BaCd2 in Fd-3m
functional: DFT (PBEsol)
minimum optical phonon frequency ω_min at the Γ point (imaginary modes negative): 66.87 cm-1
total EPC strength λ: 1.324
electron MFP at 300 K: 1.784 nm

Sc2HfN3 in P-3m1
functional: DFT (PBEsol)
minimum optical phonon frequency ω_min at the Γ point (imaginary modes negative): 142.1 cm-1
phonon-limited in-plane resistivity ρ_ab at 300 K: 11.24 μΩ cm
phonon-limited resistivity along the c axis at 300 K: 15.22 μΩ cm
total EPC strength λ: 0.341
electron MFP at 300 K: 12.40 nm

VMnIrNi in Pmmm, -2% uniaxial strain parallel to [100]
functional: DFT (PBEsol)
remark: doubtful
minimum optical phonon frequency ω_min at the Γ point (imaginary modes negative): 150.6 cm-1

Sc2AuZnSi2 in P-6m2
functional: DFT (r2SCAN)
minimum optical phonon frequency ω_min at the Γ point (imaginary modes negative): -92.60 cm-1